Calculated properties

We ran r2SCAN on Mn₃YSi₂ [C2/m] and found that its resistivity–mean free path product along the worst axis is 39.3 ×10⁻¹⁶ Ω m².

We ran r2SCAN on NiY [Cmcm] and found that its resistivity–mean free path product along the worst axis is 20.8 ×10⁻¹⁶ Ω m².

We ran r2SCAN on Al₆Ru₅Ge [Immm] and found that its resistivity–mean free path product along the worst axis is 27.9 ×10⁻¹⁶ Ω m².

When AsTeSe₃ [P2₁/m] is calculated with r²SCAN+rVV10, the resistivity–mean free path product along the worst axis is 567 ×10⁻¹⁶ Ω m².